Computed values

trigonal Zr6FeSb2 in P31m; MS-PBEl; mean density of states in a window of roughly ±0.4 eV centred on EF 0.958 states/eV per atom
orthorhombic IrRh2In3 in Cmmm; PBEsol; lowest zone-centre optic mode frequency (negative when imaginary) 82.59 1/cm